First-principles data

monoclinic Ge3O8Zr (space group P2/c), ordered P2/c structure with 25% unlike-atom pairs / SCAN / computed E_g: 3.26 eV